Simulation summary

Within scalar-relativistic r²SCAN, an isolated pair of neutral Al and Xe atoms (lowest electronic state found) is found to have an energy of the next electron configuration found above the lowest (0.25 Å apart) of 0.43 eV, an energy of the next electron configuration found above the lowest (0.3 Å apart) of 0.44 eV, an energy of the next electron configuration found above the lowest (0.35 Å apart) of 0.06 eV, an energy of the next electron configuration found above the lowest (0.4 Å apart) of 0.30 eV, an energy of the next electron configuration found above the lowest (0.45 Å apart) of 0.08 eV and an energy of the next electron configuration found above the lowest (0.5 Å apart) of 0.79 eV.
Within r²SCAN+rVV10, a full inhibitor layer of aniline (bound by aniline → C6H6N* + H*) on clean a-HfO2 surface (1.19 nm² supercell, coverage of 1.7 molecules/nm²) (remark: one patch of a glass that a learned potential made; some protons have moved) is found to have a mean length of the N-Hf bonds to the surface of 2.24 Å, a mean Bader charge of a molecule's largest adsorbed fragment of -0.28 e and a change in the cell's dipole moment from the uninhibited surface (positive if its positive end points outward) of 0.41 e Å.
gaseous SnCl3(NC4H8)⁺ (doublet, cation of: trichloro(pyrrolidino)tin) was studied in ωB97X-D3(BJ) (remark: the ion is at best metastable), where its zero-point energy equals 3.329 eV.
Within r²SCAN-D4/SMD//B3LYP-D4, HF-induced Si–Si bond scission in the silicon model cluster Si(OH)3–SiH3 in the aqueous phase (no further explicit waters, etchant at 1 mol/L, direct path with no adduct) (remark: this method missed its lab check) is found to have a Gibbs energy of the reactant complex relative to the separated reactants (25 °C) of 2.9 kJ/mol, a Gibbs energy of the transition state relative to the separated reactants (Si-F forms, Si-Si breaks and H transfer, 25 °C) of 140.4 kJ/mol and a Gibbs energy of the product complex relative to the separated reactants (25 °C) of -135.7 kJ/mol.
Within r²SCAN+rVV10, the reaction O-H* + MoO2Cl2 → O-MoO2Cl* + HCl at a full inhibitor layer of acetylacetone (enol) (bound by Hacac + OH* → C5H7O2* + H2O; 3.0 per nm²) on hydroxylated monoclinic ZrO2(-111), with 4.5 bridging OH per nm² (1.33 nm² cell) (remark: not checked against measurements) is found to have a transition-state energy (relative to the separated reactants) of 0.28 eV, an activation barrier (from the adsorbed state) of 1.15 eV, a shift of the transition-state energy by the inhibitor (inhibited less uninhibited surface, each at its best site) of 2.45 eV, a reaction energy (from the separated reactants to the adsorbed products) of -0.61 eV and a reaction energy (from the separated reactants to the separated products) of -0.06 eV.
Within rev-vdW-DF2, a dinickel silicide(102) slab [Pnma, no. 62] (outer planes as cut: Ni/Ni/Si/Si at depths of 0.0/0.5/0.7/0.8 Å, axes: 5.0 × 3.7 × 7.0 Å) (remark: not checked against measurements) is found to have a work function of 4.9 eV. Measurements on Ni2Si (Pnma) find a work function of 4.94 eV.
An O atom (bonded to 2 In and 2 Ga; 3.56 Å from the defect) at an O vacancy holding one H (charge +1; as H on metal; the missing O was bonded to 2 In, 1 Ga and 1 Zn; nearest metals In at 2.1 Å, In at 2.2 Å, Ga at 2.2 Å, Zn at 2.6 Å and Zn at 3.6 Å) in amorphous In-Ga-Zn oxide (In:Ga:Zn = 1:3:2) was studied in LAK on r²SCAN geometries (remark: such values missed their lab check; a learned potential made the glass), where its quadrupole coupling C_Q of ¹⁷O equals 2.70 MHz.
Within B2GP-PLYP-D3(BJ)//ωB97X-D3(BJ), the SOF + F⁻ channel of DEA to gaseous SOF2 (remark: not checked against measurements) is found to have a thermochemical threshold energy at 0 K of 0.52 eV.
interstitial oxygen in amorphous indium gallium zinc oxide (In:Ga:Zn = 2:1:1) (at a site where it rests at charge 0 as a peroxide ion, with O bonded to In at 2.25 Å, In at 2.30 Å, In at 2.63 Å, and O bonded to In at 2.18 Å, In at 2.29 Å, In at 2.30 Å) was studied in HSE06 (relaxed in HSE06) (remark: a learned potential made the glass; not checked against measurements, and a related check on crystals missed; one site in one model; includes a lasting rearrangement of the glass), where its transition level below conduction band (0/-1) equals 0.68 eV, its transition level below conduction band (-1/-2) equals 1.43 eV, its transition level above valence band (0/-2) equals 1.27 eV, its transition level above valence band (0/-1) equals 1.65 eV and its transition level above valence band (-1/-2) equals 0.89 eV.
Within scalar-relativistic CCSD(T), an isolated Ru⁰–Tl⁰ atom pair (spin treatment: unrestricted, state: lowest found) (remark: unlike r2SCAN's) is found to have a net number of unpaired spins (1.8 Å apart) of 1.
BCl3 on the (0001) surface of ruthenium was studied in optB88-vdW//rev-vdW-DF2 (remark: the same calculation in rev-vdW-DF2 missed its lab check), where its adsorption energy (negative if bound) equals -1.54 eV and its formation energy (against HCl(g), BH3(g) and H2(g)) equals -3.97 eV.
Within HISS, Au incorporated on the Si sublattice in quartz (silicon(IV) oxide) [P3221, no. 154] (spin state with total moment 1 μB for defect charge -2 and 0 μB for defect charge -3, metastable form of the defect at charge -2) (remark: an unsure charge correction; such values missed their lab check) is found to have a relaxation energy (charge -2, from the geometry of charge -3) of 1.52 eV and a relaxation energy (charge -3, from the geometry of charge -2) of 1.60 eV.